Simulation summary

optB88-vdW gives LaN₂W (P4/mmm, No. 123) (remark: doubtful: it includes the strain energy of another functional's geometry) a formation energy of -1.30 eV per atom.
PBEsol gives ordered Hf₀.₅Ti₀.₅Pd₃ (P4/mmm, No. 123) (1 + 1 superlattice) a formation energy of -0.78 eV per atom.